Simulation summary

With r2SCAN+rVV10, we obtain for the reaction GeH3SiH3(g) + H* → SiH3* + GeH4(g) (exchange with a surface group; the two bonds swap partners) at a surface Ge atom on Ge(110):H (1.36 nm² cell) a bond distance of the new Si-Ge bond in the product state of 2.39 Å.